Computed values

Formula & System & Method & Remark & Result \\
\hline
clean (0001) surface of ruthenium & reaction AlH3(NMe3) → AlH2(NMe3)* + H* (AlH3(NMe3) = trihydrido(trimethylamine)aluminium) at a full inhibitor layer of aniline (bound by aniline → C6H6N* + ½ H2; 1.9 per nm²), lateral cell area: 1.57 nm² & r2SCAN+rVV10 & not checked against measurements; no path to this product was searched & reaction energy to the adsorbed products, relative to the separated reactants -3.69 eV \\
AlN, layered hexagonal, buckling suppressed by constraint, B dopant on 2.08% of cation sites & fully relaxed Al47BN48 supercell, one special quasi-random structure & DFT-r2SCAN & not checked against measurements & unit-cell parameter a 3.272 angstrom; c-axis lattice constant 4.170 angstrom \\
trigonal yttrium oxyfluoride & In(Y) defect, chemical potentials referenced to the elemental phases & rev-vdW-DF2 with HSE06 band edges & not checked against measurements & defect formation energy at mid-gap 6.14 eV; most stable charge state with the Fermi level at midgap 0.00 e \\
Br/TiN(100) adlayer system with atomic Br on the mixed N/Ti termination & simulation cell of 1.07 nm² in the surface plane & RPBE//rev-vdW-DF2 & not checked against measurements & mean energy of formation per adsorbate from Br2(g) at 7.5 per nm² -1.29 eV; mean energy of formation per adsorbate from Br2(g) at 8.4 per nm² -1.15 eV; mean energy of formation per adsorbate from Br2(g) at 9.3 per nm² -0.93 eV; mean energy of formation per adsorbate from Br2(g) at 11.2 per nm² -0.59 eV \\